DFT results

r2SCAN meta-GGA gives orthorhombic SnY (Cmcm, orthorhombic) a formation energy per atom of -0.87 eV per atom.

DFT (PBEsol) gives D022 niobium trialuminide a formation energy per atom of -0.43 eV per atom.

DFT (PBEsol) gives FeReAu2Ga4 (Pmm2) (1 + 1 superlattice) an avg. distance from Fe to its 12 NNs of 2.676 Å.

vdW-DF-cx predicts that hexagonal scandium monobismuthide (ScBi) (P63/mmc, hexagonal) (remark: doubtful: it includes the strain energy of another functional's geometry) has a formation energy per atom of -0.75 eV per atom.

DFT (PBEsol) predicts that Zr2PdPtCu2In2 (Pmmm) (2 + 2 superlattice) has a formation energy per atom of -0.53 eV per atom.

r2SCAN meta-GGA predicts that Na4SiGeO6 (Cm) (1 + 1 superlattice) has a formation energy per atom of -2.29 eV per atom.

MACE-MPA-0 (machine-learned potential) gives inverse perovskite CInSc3 an atomic volume of 18.7 Å3/atom.

r2SCAN+D4 predicts that Ca2Cu2BiSb (P-4m2) (1 + 1 superlattice) has an atomic volume of 23.4 Å3/atom.